Calculated properties

## Si4GeC (space group Pm)
GFN1-xTB (tight binding) results
remark: doubtful: the cell and its end members may not have kept one structure
mixing energy relative to Si2C and Si2Ge in the Pm structure: 52.71 meV/atom